Computed values

When amorphous Si-Al-Ca-O (cation ratio Si:Al:Ca = 73:22:5) is calculated with r2SCAN+rVV10 (remark: a learned potential made the glass; this method failed its lab check; its conductivities tend to be low), the Allen-Feldman thermal conductivity at 100 K is 0.450 W/mK, the Allen-Feldman thermal conductivity at 150 K is 0.631 W/mK, the Allen-Feldman thermal conductivity at 200 K is 0.758 W/mK, the Allen-Feldman thermal conductivity at 250 K is 0.850 W/mK, the Allen-Feldman thermal conductivity at 400 K is 1.01 W/mK and the Allen-Feldman thermal conductivity at 500 K is 1.07 W/mK.
When amorphous Zr23.9Si11.8O50.2N14.1 is calculated with r2SCAN+rVV10 (remark: a learned potential made the glass; this method failed its lab check; its conductivities tend to be low), the Allen-Feldman thermal conductivity at 100 K is 0.436 W/mK, the Allen-Feldman thermal conductivity at 150 K is 0.615 W/mK, the Allen-Feldman thermal conductivity at 200 K is 0.743 W/mK, the Allen-Feldman thermal conductivity at 250 K is 0.835 W/mK, the Allen-Feldman thermal conductivity at 400 K is 0.987 W/mK and the Allen-Feldman thermal conductivity at 500 K is 1.04 W/mK.
When amorphous In68Al20Si6Sn6 oxide is calculated with r2SCAN+rVV10 (remark: a learned potential made the glass), the minimum thermal conductivity at 300 K (Cahill-Pohl model) is 0.95 W/mK, the Cahill-Pohl lower limit to the thermal conductivity at high T is 1.1 W/mK, the longitudinal acoustic velocity is 5.23 km s⁻¹ and the shear wave velocity is 2.62 km s⁻¹.
We ran r2SCAN+rVV10 on amorphous Al39Si31Hf21Zr9 oxynitride with 44% N (remark: a learned potential made the glass) and found that its specific heat capacity in the harmonic approximation at 500 K is 0.589 J g⁻¹ K⁻¹ and its specific heat capacity in the harmonic approximation at 600 K is 0.620 J g⁻¹ K⁻¹.
We ran r2SCAN on amorphous germanium-silicon-tellurium-selenium (25 at.% Ge, 13 at.% Si, 52 at.% Te and 10 at.% Se) (remark: a learned potential made the glass) and found that its static dielectric constant is 15.812.
When amorphous B-Si-Al-Ca-O (cation ratio B:Si:Al:Ca = 50:36:8:6) is calculated with r2SCAN+rVV10 (remark: a learned potential made the glass), the longitudinal acoustic velocity is 4.95 km s⁻¹ and the shear wave velocity is 2.93 km s⁻¹.
We ran r2SCAN+rVV10 on amorphous Zr47Ti31Hf11Mg11 oxide (remark: a learned potential made the glass) and found that its specific heat capacity in the harmonic approximation at 100 K is 0.180 J g⁻¹ K⁻¹, its specific heat capacity in the harmonic approximation at 150 K is 0.290 J g⁻¹ K⁻¹, its specific heat capacity in the harmonic approximation at 200 K is 0.377 J g⁻¹ K⁻¹, its specific heat capacity in the harmonic approximation at 250 K is 0.441 J g⁻¹ K⁻¹, its specific heat capacity in the harmonic approximation at 300 K is 0.488 J g⁻¹ K⁻¹ and its specific heat capacity in the harmonic approximation at 400 K is 0.548 J g⁻¹ K⁻¹.
We ran r2SCAN with HSE06's shift on amorphous indium-germanium-antimony-selenium (7 at.% In, 5 at.% Ge, 14 at.% Sb and 74 at.% Se) (remark: a learned potential made the glass; this method failed a lab check: Tauc gap, between like materials) and found that its calculated Tauc gap is 1.399 eV.